First-principles data

1. trigonal Hf$_2$Ta$_2$SSe$_7$ [P3m1, trigonal], neutral Se vacancy ($\mathrm{V_{Se}}$) (site 4 of 7), 36-atom cell: rev-vdW-DF2 (remark: doubtful: the cell's symmetry or starting geometry may have kept it from a lower structure) mean density of states in a window of roughly ±0.4 eV centred on E$_F$ 0.501 states/eV per atom
2. Mn5Fe2Ni3 [P4/mmm]: PET-OMat-S (machine-learned potential) formation energy per atom 0.02 eV per atom
3. monoclinic Mg$_2$Cd$_6$S$_3$Se$_5$ [Cm, monoclinic]: HSE06 calculated largest energy gap near the Fermi level 1.964 eV, calculated gap between the highest occupied and lowest unoccupied levels 1.964 eV
4. Zr3O [P6322], Cl substituting for O, 1 in 6: HSE06 mean density of states in a window of roughly ±0.4 eV centred on E$_F$ 0.483 states/eV per atom
5. monoclinic SrTiVO$_5$ [C2/c, monoclinic], Rb substitutional on Sr ($\mathrm{Rb_{Sr}}$), 1 in 4: r2SCAN+D3(BJ)-ATM M$_{tot}$ per cell 3 Bohr magnetons
6. orthorhombic dibarium silicide (Ba$_2$Si) [Pnma, orthorhombic], (001) surface, 10.0 Å film: PBEsol specific surface energy 0.47 J/m2
7. Ta6S11Br [P31m], close pair: HSE06+D3(BJ) (remark: doubtful: it includes the strain energy of another functional's geometry) pair binding energy (negative = bound) 0.074 eV
8. rhombohedral RhAgF$_6$ [R$\bar{3}$, rhombohedral], Au substitutional on Ag ($\mathrm{Au_{Ag}}$), 1 in 4: r²SCAN a 5.037 Å, unit cell dimension c 14.49 Å, average distance from the dopant site to its 6 nearest neighbors 2.176 Å, change in average atomic volume -0.373 %
9. MgScRhPd [F-43m], (110) surface, 6.7 Å film: HSE06 (remark: doubtful: it includes the strain energy of another functional's geometry) specific surface energy 1.44 J/m2
10. orthorhombic W$_3$MoRu$_{12}$ [Pmm2, orthorhombic], neutral W on the Ru site ($\mathrm{W_{Ru}}$) (site 2 of 8), 32-atom cell, from the pure elements: PBEsol E$_f$ 0.53 eV
11. HfNbAg, (100) thin film, about 8 Å thick, with Li for the outermost Ag: vdW-DF-cx E$_{vac}$ − E$_F$ 2.81 eV
12. TiAl [P3m1], Ta substituting for Ti (site 1 of 5), 1 in 20: r2SCAN-L (remark: doubtful: it includes the strain energy of another functional's geometry) ΔE$_{sub}$ 0.30 eV
13. tetragonal BaAuIn$_2$Si(100) slab [I4mm, tetragonal], 6.9 Å film: HSE06 mean density of states in a window of roughly ±0.2 eV centred on E$_F$ 0.338 states/eV per atom
14. monoclinic In$_2$Ga$_6$AsSb$_7$ [Cm, monoclinic]: r²SCAN a 7.573 Å, b-axis length 4.372 Å, unit cell dimension c 28.76 Å
15. rhombohedral Pb$_2$CdSnSe$_4$(11$\bar{2}$0) slab [R3m, rhombohedral], 8.4 Å film: HSE06 calculated minimum direct energy gap 1.684 eV
16. tetragonal FeAl$_3$Si$_2$ [I4cm, tetragonal], neutral Al vacancy ($\mathrm{V_{Al}}$) (9-fold site), 24-atom cell, from the pure elements: vdW-DF-cx (remark: doubtful: it includes the strain energy of another functional's geometry) E$_f$ 1.37 eV
17. monoclinic Au$_3$Sn$_2$Sb$_2$ [C2/m, monoclinic]: PBEsol formation energy per atom -0.13 eV per atom
18. ScInAl, (11-20) film, about 14 Å thick, with Mg for the outermost Al: PBEsol mean density of states in a window of roughly ±0.2 eV centred on E$_F$ 0.610 states/eV per atom
19. tetragonal TiPd$_3$ [I4/mmm, tetragonal]: HSEsol mean density of states in a window of roughly ±0.4 eV centred on E$_F$ 0.353 states/eV per atom
20. tetragonal Ta$_8$W [I4/mmm, tetragonal], neutral N interstitial ($\mathrm{N_{i}}$), 27-atom cell, W-rich: HSE06 (remark: doubtful: it includes the strain energy of another functional's geometry) E$_f$ -3.05 eV
21. rhombohedral GaAl$_4$P$_2$As$_3$(11$\bar{2}$0) slab [R3m, rhombohedral], 7.9 Å film: r2SCAN+SOC ionization energy 5.67 eV
22. orthorhombic Mg$_3$ZrAu$_2$ [Pmc2$_1$, orthorhombic], neutral Mg vacancy ($\mathrm{V_{Mg}}$) (next to 5 Au and 8 Mg), 24-atom cell, from the pure elements: HSE06 (remark: doubtful: it includes the strain energy of another functional's geometry) E$_f$ 0.79 eV
23. Nb3Au [Pm-3n], Sc substituting for Au, 1 in 8: r²SCAN ΔE$_{sub}$ 0.92 eV
24. monoclinic Mg$_3$ZnO$_4$ [C2/c, monoclinic], In substitutional on Zn ($\mathrm{In_{Zn}}$), 1 in 4: HSE06 calculated largest energy gap near the Fermi level 4.167 eV, calculated gap between the highest occupied and lowest unoccupied levels 0.000 eV
25. orthorhombic MgPt$_3$ [Cmmm, orthorhombic], neutral Mg on the Pt site ($\mathrm{Mg_{Pt}}$) (next to 2 Mg and 10 Pt), 32-atom cell: HSE06 mean density of states in a window of roughly ±0.4 eV centred on E$_F$ 0.476 states/eV per atom
26. monoclinic iron orthoniobate (FeNbO$_4$) [C2/m, monoclinic], N substitutional on O ($\mathrm{N_{O}}$) (site 2 of 4), 1 in 24: PBEsol (remark: not the ground state) M$_{tot}$ per cell 29 Bohr magnetons, maximum site-projected spin moment 3.824 Bohr magnetons
27. trigonal InGaAsSb(11$\bar{2}$0) slab [P3m1, trigonal], 6.5 Å film: PBEsol specific surface energy 0.50 J/m2
28. rhombohedral IrCo$_2$Al$_4$(0001) slab [R$\bar{3}$m, rhombohedral], 19.4 Å film: r2SCAN+rVV10 mean density of states in a window of roughly ±0.2 eV centred on E$_F$ 0.582 states/eV per atom
29. K4I3Cl [Pm-3m]: AM05 effective mass of electrons 0.37 m_0
30. monoclinic Lu$_2$AlNbO$_7$ [Cm, monoclinic], neutral Lu vacancy ($\mathrm{V_{Lu}}$), 33-atom cell: PBEsol (remark: doubtful: two programs disagree under PBEsol) M$_{tot}$ per cell 3 Bohr magnetons
31. trigonal Rh$_2$In$_2$Sn(10$\bar{1}$0) slab [P$\bar{3}$m1, trigonal], 11.5 Å film: HSE06 calculated band gap E$_g$ 0.00 eV
32. tetragonal Y$_3$CuZn$_2$ [P4/mmm, tetragonal]: PET-OMAD-S (machine-learned potential) (remark: without LO-TO splitting) highest phonon wavenumber at q = 0 (without LO–TO splitting) 156 cm^-1